Within r2SCAN-D4//ωB97X-D3(BJ), electron-impact ion-pair formation from gas-phase SI$_{2}$ giving SI⁺ and I⁻ (remark: not checked against measurements) is found to have an E$_{th}$ (thermochemical, 0 K) of 7.42 eV. F on O's site in amorphous In-Ga-Zn oxide (In:Ga:Zn = 1:4:1) (at an O site originally bonded to Ga at 1.81 Å, Ga at 1.91 Å, In at 2.12 Å, Fermi level at the conduction band minimum, against ½F2 and ½O2) was studied in r²SCAN (remark: a learned potential made the glass; not checked against measurements; one site in one model), where its formation energy in charge state +1 equals -1.09 eV. Within PBE0-D3(BJ) on r2SCAN+rVV10 geometries, one Cl2 molecule in reduced-density amorphous SiO$_{2}$ (at one cell's lowest site, centred 3.65 Å from the nearest atom of the undisturbed glass, closest contact Cl to O 2.79 Å) (remark: not checked against measurements; the glass is a bond-switching model) is found to have a solution energy (relative to the free gas, negative if bound) of -0.55 eV. The etch step *WO2 + *Cl → WO2Cl(g) (the W is an adatom, and takes Cl from the terrace) on W(110) with its terrace covered by 5.3 Cl per nm² (1.13 nm² cell) was studied in RPBE//r2SCAN+rVV10 (remark: not checked against measurements), where its E$_{act}$ equals 0.83 eV and its E$_{TS}$ − E$_{products}$(ads) equals 0.84 eV. Within harmonic transition-state theory on RPBE//rev-vdW-DF2, the reaction CHC* → CH* + C* on Ru(0001) precovered with 3.9 CO per nm² (1.02 nm² cell) is found to have a log10 of the forward rate coefficient in s⁻¹ at 200 °C of 2.6, a log10 of the forward rate coefficient in s⁻¹ at 300 °C of 4.4, a log10 of the forward rate coefficient in s⁻¹ at 400 °C of 5.7 and a log10 of the reverse rate constant in s⁻¹ at 300 °C, per site at unit coverages of 3.1. a freestanding HfO$_{2}$ membrane with (110) faces and 4 cation layers, derived from the centrosymmetric Pbcn polymorph (indexed on a 4.9 × 5.7 × 5.2 Å cell, bare) was studied in r2SCAN+rVV10 (remark: not checked against measurements), where its effective coordination number (ECN) in cation layer 1 from the surface, top and bottom averaged equals 5.3 and its effective coordination number (ECN) in cation layer 2 from the surface, top and bottom averaged equals 5.9. Within RPBE at r2SCAN's lattice, Be on the Ga site next to the H interstitial in GaN (charge 0, C3v symmetry, local vibrational mode: the 3rd highest of 5, in a phonon gap) (remark: its lab check passed, but had no case like this) is found to have a harmonic wavenumber of 518 cm^-1. the splitting of CH$_{2}$CH* into CH$_{2}$* and CH* on the Al$_{3}$Ti(110) surface with aluminum as the outermost layer was studied in r2SCAN+rVV10//rev-vdW-DF2 (remark: the same calculation in rev-vdW-DF2 missed its lab check), where its forward activation barrier from the adsorbed reactant equals 0.92 eV. Within PBEsol + non-self-consistent spin-orbit coupling on rescaled r2SCAN geometries, cubic RuSi (Pm$\bar{3}$m, no. 221) (remark: not checked against measurements) is found to have a bulk ballistic conductance per unit area along [110] at 300 K of 0.431 ×10¹⁵ S/m². Within rev-vdW-DF2, Rh(C$_{2}$H$_{4}$)$_{2}$_ads on rhodium (211) (remark: a pose with a barely broken bond is lower; some starts fell apart, so it may be short-lived) is found to have a net atoms-in-molecules (AIM) charge of the adsorbate of -0.04 e, a work-function difference between the surface with and without the adsorbate, one adsorbate per 1.07 nm² of -0.58 eV and a highest adsorbate normal-mode frequency (harmonic approximation) of 3097 cm^-1. The F_Mo–O_i pair (with F off-center) in cubic Mo (Im$\bar{3}$m, no. 229) (108-site supercell, 2.87 Å apart, sharing no host neighbours, F beside 5 Mo, O beside 4 Mo) was studied in r²SCAN, where its d$_{min}$(O-Mo) equals 1.93 Å. Within r²SCAN, substitutional B on Si sites at the (011) twin boundary of MnP-type NiSi (most stable site, one solute atom per 0.66 nm²) is found to have a closest B-Ni separation at the solute atom of 2.06 Å, a closest B-Si separation at the solute atom of 2.47 Å, a Bader partial charge of the B impurity atom of -0.17 e and a boron solute atomic volume from Voronoi analysis of 10.7 Å^3. Within PBEsol, rutile TiO2 with 2 Ta for Ti and 2 N for O in 8 formula units (lowest arrangement found, stress-free, space group P1, the ideal rutile cell's axes a ≤ b, single domain at 0 K and fixed strain) (remark: the same calculation in r2SCAN+rVV10 missed its lab check; the cell is polar, so this may be a frozen ferroelectric's response; undoped rutile TiO2 comes out much too soft) is found to have a relative permittivity ε$_{r}$ in the b direction from the D–E chord between ±1 MV/cm of 169, an induced dipole moment per unit volume along b at 1 MV/cm (dielectrically stiffer sense) of 12.84 μC/cm², a charged energy density for a b-axis field of 1 MV/cm with the dielectrically stiffer polarity of 5.92 J/cm³, a field-induced polarization at 1 MV/cm along b in the softer sense of 16.86 μC/cm² and an energy stored per unit volume in a 1 MV/cm field along the softer of the ±b directions of 8.48 J/cm³. Hf vacancy diffusion in hexagonal HfB$_{2}$ (P6/mmm, no. 191) (self-diffusion, rich limits set by the pure elements or spontaneous vacancies, ignoring other compounds) was studied in PBEsol on r2SCAN geometries (remark: the same calculation in r2SCAN missed its lab check; may not be converged with the cell's size; diffusion in real samples may be far faster), where its Q with thermal equilibrium vacancies (Hf-rich limit) equals 11.85 eV and its Q with thermal equilibrium vacancies (B-rich limit) equals 8.61 eV. Within RPBE//rev-vdW-DF2, Co(tmeda)Cl adsorbed on Co/Si-terminated CoSi(100) (tmeda: tetramethylethylenediamine) (remark: the same calculation in rev-vdW-DF2 missed its lab check) is found to have a formation energy relative to Co(s), CH$_{4}$(g), NH$_{3}$(g), HCl(g) and H$_{2}$(g) of 6.40 eV. gaseous Zr(NH2)3(NMe2)⁻ (doublet, anion of: triamido(dimethylamido)zirconium) was studied in ωB97X-D3(BJ) (remark: more diffuse functions might bind the anion more; the ion is at best metastable), where its ZPVE equals 4.132 eV. Within r²SCAN, ordered Mg-for-Ge substitution (1 per 16 Ge sites) in Ge (Fd$\bar{3}$m, no. 227) (neutral Ge15Mg cell of symmetry F-43m, in shear on (111) along [11-2], other stresses relaxed) is found to have a volumetric strain at a shear strain of 1.4% of 0.1 %, a volumetric strain at a shear strain of 3.5% of 0.1 %, a volumetric strain at a shear strain of 7% of 0.0 %, a volumetric strain at a shear strain of 10.5% of -0.1 %, a volumetric strain at a shear strain of 14% of -0.2 % and a volumetric strain at a shear strain of 17.5% of -0.5 %. 2H-MoSe$_{2}$ (P63/mmc) containing 2.0×10²¹ cm⁻³ substitutional Ta_Mo defects (12.5% of Mo sites) (bulk layered crystal, periodic array of neutral dopants, at the undoped r2SCAN+rVV10 lattice, no spin-orbit coupling) was studied in r2SCAN on r2SCAN+rVV10 geometries (remark: not checked against measurements; the sampled k-points may miss some valleys), where its distance of E$_{F}$ below the VB edge (undoped host, equal number of holes, jellium countercharge) equals 0.464 eV. MoF$_{2}$Cl$_{4}$ → MoF$_{2}$Cl$_{3}$ + Cl (gas phase) was studied in PBE0-D3(BJ)//ωB97X-D3(BJ) (remark: not checked against measurements), where its 0 K bond dissociation energy equals 1.47 eV. Within r2SCAN+rVV10, the reaction Si-C + H2 → Si-H + H-C of one molecule with one Si-C bond in amorphous SiCN:H with a hydrogen content of 39 at.% (simulation cell Si$_{36}$N$_{22}$C$_{28}$H$_{54}$) (at one 1.85 Å bond picked as typical, with the attacked Si bonded to 1 H, 1 N and 2 C, and the leaving C to 1 H and 3 Si at angles of 106°, 110° and 116° to the bond) (remark: not checked against measurements; the glass is a bond-switching model) is found to have a reactant complex energy with respect to the isolated molecule and the empty glass of -0.10 eV. Within transition-state theory on r2SCAN+rVV10, a single Au adatom at an A step (with a square microfacet) of Cu(111) (remark: this method missed its lab check on barriers; the prefactor is assumed, and may be tenfold off) is found to have an interlayer mass-transport rate per path, exchange mechanism, downward, at 25 °C of 6.1e+06 s⁻¹, an interlayer mass-transport rate per path, exchange mechanism, downward, at 100 °C of 7e+07 s⁻¹, an interlayer mass-transport rate per path, exchange mechanism, downward, at 250 °C of 1.1e+09 s⁻¹ and an interlayer mass-transport rate per path, exchange mechanism, downward, at 400 °C of 5.3e+09 s⁻¹. Within transition-state theory on rev-vdW-DF2//r2SCAN+rVV10, the reaction Hf(NMe2)4 → C8H23HfN4* + H* (by C-H scission; Hf(NMe2)4 = tetrakis(dimethylamido)hafnium) at a full inhibitor layer of (dimethylamino)trimethylsilane (bound by SiMe3(NMe2) + H* → SiC3H9* + C2H7N; 2.5 per nm²) on model ruthenium native oxide, disordered RuO$_{2}$ on Ru(0001), OH density 3.8 per nm² (1.57 nm² cell, gas at 10 Pa) (remark: not checked against measurements; its electronic state is in doubt; one patch of a glass that a learned potential made; with estimated vibrations) is found to have a log10 k$_{fwd}$ (k$_{fwd}$ in s⁻¹, adsorbed reactant) at 250 °C of -4.8. Within LAK on r2SCAN geometries, an O atom (bonded to 2 In and 1 Ga at 1.84 to 2.26 Å) in amorphous mixed oxide of indium, gallium and zinc in the atomic proportions 10:1:1 (defect-free, quenched sample 4) (remark: such values missed their lab check; a learned potential made the glass) is found to have a ¹⁷O quadrupolar coupling constant C_Q of 5.06 MHz. Within a collision-limit estimate on CCSD(T)//PBE0-D3(BJ) with Lindemann falloff, the gas-phase reaction Al(dmap)(CH3)2 → Al(dmap)(CH3) + CH3 (dmap: 1-dimethylamino-2-propoxide) (remark: not checked against measurements) is found to have a log10(k$_{max}$ / s⁻¹) at 300 °C in 100 Pa N$_{2}$, with k$_{max}$ an upper bound on the rate constant of -14.5. aqueous [Co(NH3)4(OH)(H2O)]²⁺ (octahedral, singlet) was studied in ωB97M-V/SMD//B3LYP-D4 with no outer waters, where its HOMO eigenvalue equals -10.199 eV, its energy of the lowest unoccupied molecular orbital (which may be diffuse) equals 0.321 eV, its continuum solvation energy equals -917.2 kJ/mol and its dipole moment about the center of mass equals 9.18 D. Within B2GP-PLYP-D3(BJ)//ωB97X-D3(BJ), gaseous CoH2Cl (name: chlorodihydridocobalt) (remark: not checked against measurements; a ground state's spin is unsure; a species has a lower, rearranged form) is found to have an adiabatic IP (cation undergoes rearrangement) of 7.14 eV and an adiabatic electron affinity EA_ad of 3.01 eV. the gas-phase dissociative electron attachment e⁻ + SiCl2(PMe3) → SiCl2⁻ + PMe3 was studied in r2SCAN-D4//ωB97X-D3(BJ) (remark: not checked against measurements), where its E$_{th}$ (thermochemical, 0 K) equals -0.12 eV. Within r²SCAN, an In atom (bonded to 6 O; to 5 O without the defect; 2.67 Å from the defect) at interstitial H (charge -1; as a hydroxyl; nearest metals Zn at 2.5 Å, In at 2.5 Å, Zn at 2.6 Å, Zn at 2.6 Å and In at 2.7 Å) in amorphous In-Ga-Zn oxide (In:Ga:Zn = 1:1:4) (remark: not checked against measurements; a learned potential made the glass; it may ionize in a larger cell; metals trap two of the electrons, and in HSE06 such forms are almost never as stable as charge +1; includes a lasting rearrangement of the glass; without the cell's charged background, about 0.2 eV higher per unit of positive charge; with the core hole its sign may differ) is found to have an initial-state ΔBE(In 1s) vs. the In mean in the defect-free film of 0.15 eV and an initial-state ΔBE(In 1s) vs. the same atom without the defect of 0.23 eV. Within RPBE on r2SCAN geometries, Zr substituting for Al at the (111) antiphase boundary in cubic Al$_{3}$Sc (Pm$\bar{3}$m, no. 221) (with a shift of 1/2[1-10]) (remark: not checked against measurements) is found to have a segregation energy at the site closest to the fault plane (negative = bound) of -0.317 eV and a segregation energy at the lowest-energy site near the fault (negative = bound) of -1.519 eV. the gas-phase reaction [GaEtCl2]2 → 2 GaEtCl2 was studied in CCSD(T)//PBE0-D3(BJ), where its ΔH_298K of dissociation equals 106.9 kJ/mol. Substitutional Mo in hcp Co was studied in PBEsol, where its local magnetic moment on the solute atom equals -0.5 μB and its defect-induced change in total magnetic moment equals -5.8 μB. An O atom (bonded to 2 In and 1 Ga; 3.88 Å from the defect) at interstitial H (charge -1; as a hydroxyl; nearest metals Ga at 2.3 Å, Ga at 2.4 Å, Ga at 2.5 Å, In at 2.5 Å and In at 2.8 Å) in amorphous mixed oxide of indium, gallium and zinc in the atomic proportions 2:3:1 was studied in LAK on r2SCAN geometries (remark: such values missed their lab check; a learned potential made the glass; it may ionize in a larger cell; metals trap two of the electrons, and in HSE06 such forms are almost never as stable as charge +1), where its ¹⁷O quadrupolar coupling constant C_Q equals 4.52 MHz.